DFT results

GeSiSn (P3m1) | GGA-PBEsol | calculated bandgap: 0.0 eV